Simulation summary

Crystal & Symmetry & System & measured & Theory & Remark & Result \\
\hline
Cu2In2SnSb & P-4m2 & +1.5% biaxial strain in the (001) plane & - & GGA-PBE & - & density of states N(E) averaged over approximately E$_F$ ± 0.2 eV 0.328 states/eV per atom \\
rhombohedral Ni$_3$ISn$_2$N & No. 160 & uniaxial strain ε = -1% along [1-100] & - & vdW-DF-cx & - & density of states N(E) averaged over approximately E$_F$ ± 0.2 eV 0.468 states/eV per atom \\
monoclinic CoFe & No. 8 & - & CoFe (ordered CsCl type, Pm-3m): ordered moment = 3.05 μB (for Fe, approximate) & GGA-PBEsol & - & density of states N(E) averaged over approximately E$_F$ ± 0.2 eV 0.796 states/eV per atom; spin polarisation near the Fermi level -61.23 %; maximum site-projected spin moment 2.595 μB \\
hexagonal CrVS$_4$ & No. 187 & under biaxial strain of +1.5% in the (0001) plane, other dimensions fixed & - & PBE+D3(BJ) & - & density of states N(E) averaged over approximately E$_F$ ± 0.2 eV 0.335 states/eV per atom; spin polarisation near the Fermi level -31.03 %; maximum site-projected spin moment 0.643 μB; energy difference ΔE with respect to the unstrained lattice 4.594 meV per atom; mean biaxial stress (tension positive) 3.407 GPa \\
monoclinic CoNiGeSi & No. 6 & uniaxial strain ε = +1% along [001] & - & rSCAN & - & density of states N(E) averaged over approximately E$_F$ ± 0.2 eV 0.340 states/eV per atom \\
rock-salt BP & - & - & - & DFT-LDA & - & density of states N(E) averaged over approximately E$_F$ ± 0.2 eV 0.377 states/eV per atom; ⟨v$_F$⟩ 10.79 10⁵ m/s \\
tetragonal La$_6$AlSb & No. 123 & - & - & GGA-PBE & - & density of states N(E) averaged over approximately E$_F$ ± 0.2 eV 1.404 states/eV per atom \\
MgPd & Pm-3m & on the lattice of MgAu & - & GGA-PBE & doubtful & density of states N(E) averaged over approximately E$_F$ ± 0.2 eV 0.431 states/eV per atom; ⟨v$_F$⟩ 6.485 10⁵ m/s \\
cubic Ti$_3$AlC & No. 221 & under 6 GPa pressure & - & r²SCAN & - & density of states N(E) averaged over approximately E$_F$ ± 0.2 eV 0.518 states/eV per atom \\
trigonal HgSiN$_2$ & No. 156 & biaxially strained by +1.2% in the (11-20) plane & - & GGA-PBEsol & doubtful & density of states N(E) averaged over approximately E$_F$ ± 0.2 eV 0.107 states/eV per atom \\
tetragonal CoCuAl$_2$ & No. 99 & - & - & GGA-PBEsol & - & density of states N(E) averaged over approximately E$_F$ ± 0.2 eV 0.420 states/eV per atom; ⟨v$_F$⟩ 4.571 10⁵ m/s; spin polarisation near the Fermi level -2.50 %; maximum site-projected spin moment 0.665 μB \\
MnCoRh6 & P4/mmm & on the lattice of MnCoPt6 & - & LDA (VWN) & - & density of states N(E) averaged over approximately E$_F$ ± 0.2 eV 1.673 states/eV per atom; spin polarisation near the Fermi level 26.50 %; maximum site-projected spin moment 3.410 μB \\